Simulation summary

Calculations on Y3IrPt2In3 in P-62m with DFT (r2SCAN) yield an interband ε2 (3 eV) of 12 and an interband ε2 (5 eV) of 9.2.
With DFT (r2SCAN), we obtain for NaEuPt2P2 in P63/mmc an interband ε2 (3 eV) of 3.2 and an interband ε2 (5 eV) of 6.4.
With DFT (r2SCAN), we obtain for LaAgSn in P-6m2 an interband ε2 (3 eV) of 12 and an interband ε2 (5 eV) of 8.2.
With DFT (r2SCAN), we obtain for PtBiSb in P213 an interband ε2 (3 eV) of 19 and an interband ε2 (5 eV) of 7.6.
With DFT (r2SCAN), we obtain for Sr2MgIr3As4 in P-4m2 an interband ε2 (0.5 eV) of 53, an interband ε2 (0.75 eV) of 41, an interband ε2 (1 eV) of 29, an interband ε2 (1.25 eV) of 18, an interband ε2 (1.5 eV) of 12 and an interband ε2 (2 eV) of 7.8.
With DFT (r2SCAN), we obtain for Y2Pt5Cu2Ga in P4/mbm an interband ε2 (3 eV) of 11 and an interband ε2 (5 eV) of 7.3.
With r2SCAN+rVV10, we obtain for Y5SbSe4 in Immm an interband ε2 (0.5 eV) of 26, an interband ε2 (0.75 eV) of 7.3, an interband ε2 (1 eV) of 3.6, an interband ε2 (1.25 eV) of 2.4, an interband ε2 (1.5 eV) of 2.0 and an interband ε2 (2 eV) of 1.9.
With DFT (r2SCAN), we obtain for YNiP in P-6m2 an interband ε2 (0.5 eV) of 39, an interband ε2 (0.75 eV) of 13, an interband ε2 (1 eV) of 20, an interband ε2 (1.25 eV) of 13, an interband ε2 (1.5 eV) of 13 and an interband ε2 (2 eV) of 10.
Calculations on Sr2Al3Ge in R-3m with DFT (r2SCAN) yield an interband ε2 (3 eV) of 13 and an interband ε2 (5 eV) of 6.4.
With DFT (r2SCAN), we obtain for Ca2Pt4ZnSi3 in P-4m2 an interband ε2 (3 eV) of 8.9 and an interband ε2 (5 eV) of 5.9.
Calculations on SrPt2ZnIn in I-4m2 with DFT (r2SCAN) yield an interband ε2 (0.5 eV) of 33, an interband ε2 (0.75 eV) of 35, an interband ε2 (1 eV) of 28, an interband ε2 (1.25 eV) of 17, an interband ε2 (1.5 eV) of 12 and an interband ε2 (2 eV) of 11.
Calculations on Sc2PtGa in P21/m with DFT (r2SCAN) yield an interband ε2 (3 eV) of 10 and an interband ε2 (5 eV) of 10.